RPBE predicts that Si at the Σ3 (112)[1-10] symmetric tilt grain boundary in bcc W (one solute atom per 0.74 nm²) (remark: only its sign in r2SCAN was checked against measurements) has a change in ideal work of separation per segregant atom, Rice-Wang thermodynamic model, segregant at its most favourable site on either fracture surface (negative if embrittling) of -1.65 eV.

rev-vdW-DF2 on r2SCAN+rVV10 geometries predicts that one H2O molecule on free-standing graphene with a six-atom hole (one ring) whose 6 rim atoms each carry one H (remark: r2SCAN+rVV10 missed its lab check on the few such cases measured; partly strain, at r2SCAN+rVV10's lattice constant) has a permeation transition-state energy relative to the gas phase of 1.01 eV and an Ea for membrane permeation (from the physisorbed state) of 1.29 eV.

RPBE//rev-vdW-DF2 gives MoO(OH)Cl₂* → Mo(OH)Cl₂* + O* on the Mo/N-terminated β-Mo₂N(001) surface (remark: the program warned about an electronic state) an Ea from the adsorbed reactant of 1.40 eV.

ωB97M-V//ωB97X-D3(BJ) gives the vapor-phase conversion of Si(CH₃)₄ and Si₂H₆ into SiH(CH₃)₃ and CH₃SiH₂SiH₃ by exchange of ligands (remark: not checked against measurements) a ΔH_rxn at 298 K of 7.7 kJ/mol, a Gibbs free energy of reaction at 100 °C and 1 bar of -2.9 kJ/mol, a Gibbs free energy of reaction at 200 °C and 1 bar of -5.4 kJ/mol, a Gibbs free energy of reaction at 300 °C and 1 bar of -7.9 kJ/mol and a Gibbs free energy of reaction at 400 °C and 1 bar of -10.3 kJ/mol.

HSE06-D3(BJ)//r2SCAN+rVV10 predicts that the reaction O-H* + PO(OMe)3 → O-PO(OMe)2* + MeOH (first ligand exchange) on SiO₂(101) surface (α-cristobalite) bearing 4.9 OH/nm² as single silanols (slab model with a 1.63 nm² lateral cell) (remark: r2SCAN+rVV10 missed its lab check on barriers) has an energy barrier measured from the adsorbed state of 2.00 eV, a transition-state energy relative to the separated reactants of 0.77 eV and a reverse barrier from the adsorbed products of 1.92 eV.

r2SCAN+rVV10 predicts that the reaction Si-F + HBr → Si-Br + HF of one molecule with one Si-F bond in fluorosilicate glass (SiOF) with 7 atomic percent fluorine (model composition Si₃₆F₈O₆₈) (lowest located in a site search for this bond type) (remark: barely checked against measurements; the glass is a bond-switching model; probably about 0.2 eV too low, to judge by coupled cluster on molecules) has a barrier height ΔE‡ relative to the infinitely separated molecule and glass of 1.39 eV.

HSE06 on r2SCAN+rVV10 geometries gives Y-doped, O-deficient tetragonal ZrO₂ (P42/nmc) with Y on 6.25% of cation sites and compensating vacancies on 1.56% of O sites (epitaxial constraint: polar phase (111), biaxial strain -2%, orientation of lowest energy for this phase, 1 SQS, Zr₃₀Y₂O₆₃) (remark: the same calculation in r2SCAN+rVV10 missed its lab check) a relative energy (polar Pca2_1 film = 0) of -11.9 meV per formula unit.

RPBE//rev-vdW-DF2 gives NiOCp adsorbed on Ni(111) (remark: the same calculation in rev-vdW-DF2 missed its lab check) a formation energy w.r.t. Ni(s) + CH₄(g) + H₂O(g) + H₂(g) of 7.47 eV.

r²SCAN predicts that an O atom (bonded to 4 Zn; to 5 Zn without the defect; 2.55 Å from the defect) at an O vacancy (charge +2; the missing O was bonded to 4 Zn; nearest metals Zn at 2.1 Å, Zn at 2.5 Å, Zn at 2.6 Å, Zn at 2.7 Å and Zn at 3.7 Å) in amorphous oxide of In and Zn in the atomic ratio 1:5 (remark: such values missed their lab check; a learned potential made the glass; includes a lasting rearrangement of the glass) has a C_Q (e²qQ/h) of ¹⁷O of 4.01 MHz and an electric field gradient asymmetry parameter of 0.33.

ωB97M-V//ωB97X-D3(BJ) predicts that the gas-phase dissociation ZrCp(NMe2)⁻ → Zr(NMe2) + Cp⁻ (remark: not checked against measurements; a ground state's spin is unsure) has a reaction energy for dissociation at 0 K of 2.81 eV.

r²SCAN gives Cᵢ migration in ferroelectric orthorhombic HfO₂ (path: the lowest for long-range travel along one line, charge +4) (remark: a rival form or path lies close; not checked against measurements) a ΔVm (> 0 if the migration barrier rises under compression) of -2.8 Å3, a slope of migration energy vs. tensile biaxial strain in the (001) plane of 48 meV/% and a strain coefficient of the migration energy under uniaxial tension along [100] of 39 meV/%.

HSE06 predicts that Ag in an interstitial position in β-Si₃N₄ (ground-state structure at each charge state q) (remark: not checked against measurements) has a minimum principal component of the elastic dipole tensor, charge state -1, Fermi level at the valence band maximum (positive for expansion) of 3.5 eV, an elastic dipole P_mid (intermediate eigenvalue, positive for outward expansion of the crystal), charge -1, EF = VBM of 7.1 eV and a maximum eigenvalue of the elastic dipole tensor Pij for q = -1 and EF = E_VBM (positive = expansive) of 13.7 eV.